Computed values

α-cristobalite SiO₂(101) with a surface NH₂ density of 4.9 nm⁻², etch step (*O)3Si(OH) + H2O(g) + H2O(g) → (*O)2Si(OH)2 + *OH + H2O(g) (H2O breaking the Si-O back bond, with a second H2O as the proton's relay), 1.63 nm² slab model; transition-state theory on HSE06-D3(BJ)//r²SCAN+rVV10 with a CCSD(T) cluster correction (remark: r2SCAN+rVV10 missed its lab check on barriers; a lower path may exist; the surface is metastable, as it has a lower form); log₁₀[k(25 °C)/s⁻¹] for reaction from the adsorbed complex -19.5; log₁₀[k(250 °C)/s⁻¹] for reaction from the adsorbed complex -6.2; log₁₀[k(600 °C)/s⁻¹] for reaction from the adsorbed complex 0.8